Calculated properties

rVV10 run on tetragonal CuFeSb (P4/nmm) finished: lowest Γ-point phonon frequency excluding acoustic modes (imaginary reported as negative) = 84.99 cm-1
r2SCAN run on MgBe3Se4 (P-43m) finished: lowest Γ-point phonon frequency excluding acoustic modes (imaginary reported as negative) = 115.9 cm-1
SevenNet-0 (machine-learned potential) run on rhombohedral RuIr2AgCu4 (R-3m) finished: lowest Γ-point phonon frequency excluding acoustic modes (imaginary reported as negative) = 60.11 cm-1
PBEsol run on rhombohedral ordered Hg0.5Cd0.5S (R3m) finished: lowest Γ-point phonon frequency excluding acoustic modes (imaginary reported as negative) = 30.31 cm-1
PET-OMat-S (machine-learned potential) run on orthorhombic Y3Mn4Ge4 (Immm) finished: lowest Γ-point phonon frequency excluding acoustic modes (imaginary reported as negative) = 90.05 cm-1
r2SCAN+D3(BJ) run on triclinic C24H12B2N4S4 (P-1), at 2 GPa finished: lowest Γ-point phonon frequency excluding acoustic modes (imaginary reported as negative) = 41.88 cm-1
PBEsol run on orthorhombic MnFe2Pb3 (Cmmm) finished: lowest Γ-point phonon frequency excluding acoustic modes (imaginary reported as negative) = 58.36 cm-1
PBEsol run on monoclinic IrAgS4 (P2/m) finished: lowest Γ-point phonon frequency excluding acoustic modes (imaginary reported as negative) = 76.70 cm-1
r2SCAN run on rorisite (CaFCl) (P4/nmm), +1.2% biaxial strain in the (001) plane finished: lowest Γ-point phonon frequency excluding acoustic modes (imaginary reported as negative) = 136.4 cm-1
r2SCAN run on cubic TiFeCoIn (F-43m) finished: lowest Γ-point phonon frequency excluding acoustic modes (imaginary reported as negative) = 232.1 cm-1
MACE-MPA-0 (machine-learned potential) run on orthorhombic Mo5Co (Cmmm) finished: lowest Γ-point phonon frequency excluding acoustic modes (imaginary reported as negative) = 23.74 cm-1
PBEsol run on CdIrF6 (R-3) finished: lowest Γ-point phonon frequency excluding acoustic modes (imaginary reported as negative) = 106.0 cm-1
PBEsol run on trigonal AlBN2 (P3m1), -0.75% biaxial strain in the (0001) plane finished: lowest Γ-point phonon frequency excluding acoustic modes (imaginary reported as negative) = 301.1 cm-1, one-third of the trace of the high-frequency dielectric tensor = 4.938, orientationally averaged refractive index in the long-wavelength limit = 2.222, Δn (ne − no) = 0.019
PBEsol run on monoclinic KTlO (C2/m), -3.6% uniaxial strain along [010] finished: lowest Γ-point phonon frequency excluding acoustic modes (imaginary reported as negative) = 51.12 cm-1, one-third of the trace of the high-frequency dielectric tensor = 5.250, orientationally averaged refractive index in the long-wavelength limit = 2.291
MACE-MPA-0 (machine-learned potential) run on LiSc4Ir2 (R-3m) finished: lowest Γ-point phonon frequency excluding acoustic modes (imaginary reported as negative) = 75.32 cm-1
SevenNet-l3i5 (machine-learned potential) run on orthorhombic SrNiSi2 (Cmcm) finished: lowest Γ-point phonon frequency excluding acoustic modes (imaginary reported as negative) = 41.49 cm-1
optB88-vdW run on Hf2RePt (P4/mmm) finished: lowest Γ-point phonon frequency excluding acoustic modes (imaginary reported as negative) = 92.52 cm-1
PET-OMAD-S+D3(BJ) (machine-learned potential) run on trigonal Hf3TeS5 (P31m) finished: lowest Γ-point phonon frequency excluding acoustic modes (imaginary reported as negative) = 65.41 cm-1
PBEsol run on tetragonal KGaSiS4 (I-4) finished: lowest Γ-point phonon frequency excluding acoustic modes (imaginary reported as negative) = 73.77 cm-1
PET-OMat-S (machine-learned potential) run on orthorhombic Rb2FeSe2 (Ibam) finished: lowest Γ-point phonon frequency excluding acoustic modes (imaginary reported as negative) = 46.89 cm-1
PBEsol run on cubic Rb3VTe4 (I-43m) finished: lowest Γ-point phonon frequency excluding acoustic modes (imaginary reported as negative) = 37.20 cm-1, Δn (ne − no) = 0.000
PET-OMAD-S (machine-learned potential) run on monoclinic Ti3Cu2Al4 (C2/m) finished: lowest Γ-point phonon frequency excluding acoustic modes (imaginary reported as negative) = 99.48 cm-1
MACE-MPA-0 (machine-learned potential) run on tetragonal URuAl5 (P4/mmm) (remark: not the ground state) finished: lowest Γ-point phonon frequency excluding acoustic modes (imaginary reported as negative) = 126.6 cm-1
HSE12s run on cubic NbRuFeIn (F-43m) finished: lowest Γ-point phonon frequency excluding acoustic modes (imaginary reported as negative) = 191.9 cm-1